Simulation summary

Compound	Symmetry	Theory	Second-order elastic constant C44 [GPa]	Poisson's ratio ν_H in the Hill approximation	Aggregate compressional wave velocity V_P [km/s]	Speed of sound (shear waves, polycrystal) [km/s]	θ_D^el [K]
Ge2SnS3	#164	PBEsol	66.06	0.234	5.100	3.004	362.1